{"compound": "V_N near the interface of coherently strained Al0.25Ga0.75N on GaN(0001)", "system": "1.0 Å into the Al0.25Ga0.75N from interface 1, the Ga face, (0001), of GaN against Al0.25Ga0.75N", "method": "r2SCAN", "remark": "one site in one model; shallow levels aren't counted", "defect charge q stable over the whole GaN bandgap [e]": 1}
{"compound": "O interstitial near where SiO2 meets the (1-100) face of GaN", "system": "0.5 Å into the amorphous SiO2 from interface 1, bonded to 2 Si at charge 0", "method": "r2SCAN", "remark": "one site in one model; shallow levels aren't counted; the defect moves or rebonds away from this site", "defect charge q stable over the whole GaN bandgap [e]": 0.00}
{"compound": "N-vacancy–2F complex near the interface of an Al2O3 overlayer on GaN(0001)", "system": "0.9 Å inside GaN from interface 2, Al2O3/GaN on the (000-1) N face", "method": "HSE06", "remark": "one site in one model; shallow levels aren't counted; includes a wider rearrangement of the stack; its depth differs with its charge", "defect charge q stable over the whole GaN bandgap [e]": 1}
{"compound": "O on N's site near the interface of Si3N4 on the polar faces of GaN", "system": "6.0 Å into the GaN from interface 2, the N face, (000-1), of GaN against Si3N4", "method": "HISS", "remark": "one site in one model; shallow levels aren't counted", "defect charge q stable over the whole GaN bandgap [e]": 1}